When Al on Zr's site next to Ge on Zr's site in monoclinic ZrO2 (P21/c) (charge -3, atom: Al with 6 O at 1.86 to 2.07 Å, part of the defect) is calculated with PBEsol ΔSCF on r²SCAN geometries (remark: such values missed their lab check, which had only other elements), the Al 2p XPS chemical shift vs. Al on the Zr site (q = -1) is -0.39 eV.

We ran HSE06 ΔSCF on an Al atom (bonded to 5 O at 1.86 to 2.02 Å; 2.9 Å from the defect's centre; 4.3 Å into the amorphous Al2O3 from the interface at the C face (000-1) of 4H-SiC) at an O vacancy (charge +2; 5.3 Å into the amorphous Al2O3 from the interface at the C face (000-1) of 4H-SiC) in a stack of Al2O3 on 4H-SiC(0001) (remark: atoms' shifts narrowly missed their lab check; one small model of the interface; includes a wider rearrangement of the stack; the frozen core made Al's shifts 12% off in test molecules) and found that its Al 2p BE shift vs. the same atom without the defect is 1.28 eV.